DFT results

Task: estimate the DFT-PBEsol result for the (001) surface of Pt4Cu5 (I4/mmm) (3.8 Å film).
Answer: work function 5.34 eV

Q: What does r2SCAN+rVV10 give for the (110) face of Pd<sub>4</sub>NiAl<sub>5</sub> intermetallic (P4/mmm) (6.3 Å thin film)?
A: The work function is 4.85 eV.

Q: What does HISS give for the (11-20) surface of PdAu3In3Sn3 (P3m1) (8.9 Å film)?
A: The work function is 4.44 eV.

Task: estimate the DFT-PBEsol result for a Cu3Au-type MgPt<sub>3</sub>(111) slab (6.8 Å thin film).
Answer: work function 5.02 eV

Q: What does r2SCAN+SOC give for a L1₂-ordered Pt<sub>3</sub>Ag(311) slab (7.1 Å thin film)?
A: The work function is 5.20 eV.

Q: What does DFT-PBEsol give for the (10-10) face of ThNiAl intermetallic (P-62m) (6.0 Å thin film)?
A: The work function is 3.01 eV.

Task: estimate the DFT-PBEsol result for the (100) face of Nb<sub>6</sub>PtGa intermetallic (I4/mmm) (7.1 Å thin film).
Answer: work function 4.65 eV

Task: estimate the DFT-PBEsol result for the (110) face of TiTaIn<sub>2</sub> intermetallic (P4/mmm) (4.1 Å thin film).
Answer: work function 4.23 eV